When Ir_Pt in Al₃PtY₄ [Pmm2] (1 in 4) is calculated with vdW-DF3-opt1, the density of states N(E) averaged over approximately EF ± 0.4 eV is 0.862 states/eV per atom.

When a neutral Ti-on-Zr antisite in ZrTi3N2 [Amm2] (24-atom cell, from the pure elements) is calculated with BEEF-vdW (remark: doubtful: it includes the strain energy of another functional's geometry), the energy of formation is -0.2 eV.